- In6P3SbAs2 (P31m, #157), O_{P} center, 1 in 9: r2SCAN meta-GGA (remark: doubtful: it includes the strain energy of another functional's geometry) substitution energy -0.6 eV
- Au2BiSbTe4 (P1, #1): DFT (PBE) calculated HOMO-LUMO energy gap ΔEHL 0.000 eV